First-principles data

In3SbS6(100) (space group P2_1/m, #11) (2 S termination above In, from the bulk band edges) was studied in HSE06, where its electron affinity equals 3.64 eV.